Calculated properties

Mg2CdZnS3O (Pm) by DFT-PBEsol => m_e* 0.21 m_0
ScInGe2O7 (C2) by WC => m_e* 0.35 m_0
hexagonal LiIO3 by DFT-PBE => m_e* 0.91 m_0
ordered Na0.5K0.5Cl (Cmcm) by DFT (r2SCAN) => m_e* 0.47 m_0